r2SCAN run on substitutional O at the C site near the interface between SiO2 and the polar faces of 4H-SiC, 6.2 Å into 4H-SiC from interface 2 (C face, (000-1), 4H-SiC/SiO2), site bonded to 4 Si (remark: one site in one model; the same calculation in HSE06 missed its lab check) finished: Hubbard U of the defect level, U_eff, with q = +1 as the middle charge state = 0.37 eV